Calculated properties

Calculations on Mg2RhGe (P63/mmc) with r2SCAN+rVV10 yield an enthalpy of formation of -0.52 eV per atom.
Calculations on HfTe2 (P-3m1) with optB86b-vdW yield an average volume per atom of 29.8 A^3/atom.
Calculations on Sc2MgN (No. 194) with DFT (r2SCAN) yield a net spin moment of 0.00 μB per atom.
With r2SCAN+U, we obtain for Co2P2O7 (P21/c) a G-modulus of 56 GPa and a Young's modulus E of 144 GPa.
With r2SCAN+U, with HSE06's ε∞, we obtain for BaBi3Fe3TiO12 (R3) a highest Γ-point phonon frequency including LO–TO splitting of 772 cm^-1 and a dielectric factor 1/ε∞ − 1/ε0 in the Fröhlich coupling of 0.1489.
With DFT (r2SCAN), we obtain for K2Mg5Sn3 (No. 139) a light transmittance τ_v of a layer of thickness 10 nm under daylight illumination of 15 %, a plasmonic figure of merit −ε′/ε″ at 633 nm of 0.00, a reflectance R at λ = 633 nm of 53 %, a polarization contrast in reflectance at 633 nm of 6 points, an average interband ε_2 from 800 to 2500 nm of 6.2 and a spectrally averaged (700–1350 nm) volume-normalised absorption of a small nanosphere in water of 1.83 μm² per μm³.
With G0W0 from r2SCAN, we obtain for V2B (No. 140) a hot-electron lifetime at 2 eV (G0W0) of 6.4 fs, an electron inelastic mean free path λ at 2 eV in the G0W0 approximation of 1.9 nm, an electron inelastic mean free path λ at 5 eV in the G0W0 approximation of 0.5 nm, a quasihole lifetime at 2 eV from one-shot GW of 6.0 fs and a hole IMFP at 2 eV (G0W0) of 1.2 nm.
Calculations on SrCoGa4 (No. 51) with DFT (PBEsol) yield a net spin moment of 0.00 μB per atom.